Computed values

formula  theory  remark  thermochemical reaction threshold ΔE(0 K) [eV]
gas-phase electron-impact dissociative ionization Al(CF₃)Cl₂ + e⁻ → Cl⁺ + Al(CF₃)Cl + 2e⁻  PBE0-D3(BJ)//ωB97X-D3(BJ)  not checked against measurements  17.83
gas-phase dissociative ionization e⁻ + ZrMe → Zr⁺ + CH3 + 2 e⁻  CCSD(T)//ωB97X-D3(BJ)  not checked against measurements; a ground state's spin is unsure; spin-contaminated; an atom's spin-orbit lowering may be too small  9.19
gas-phase ion-pair dissociation e⁻ + AgCl(CO) → Ag(CO)⁺ + Cl⁻ + e⁻  r2SCAN-D4//ωB97X-D3(BJ)  not checked against measurements  7.53
gas-phase dissociative ionization e⁻ + AlMe(vinyl) → Al(vinyl)⁺ + CH3 + 2 e⁻  r2SCAN-D4//ωB97X-D3(BJ)  not checked against measurements  9.58
dissociative electron capture by gaseous SiCl₃I to give SiCl₃⁻ and atomic iodine  B2GP-PLYP-D3(BJ)//ωB97X-D3(BJ)  not checked against measurements  0.23
gas-phase electron-impact dissociative ionization HfF₂Cl₂ + e⁻ → Cl⁺ + HfF₂Cl + 2e⁻  r2SCAN-D4//ωB97X-D3(BJ)  not checked against measurements  18.31
gas-phase dissociative ionization e⁻ + InMe2(AsH3) → InMe2 + AsH3⁺ + 2 e⁻  CCSD(T)//ωB97X-D3(BJ)  not checked against measurements  9.87
dissociative electron capture by gaseous VOF₃ to give VOF₂⁻ and atomic fluorine  B2GP-PLYP-D3(BJ)//ωB97X-D3(BJ)  not checked against measurements  3.29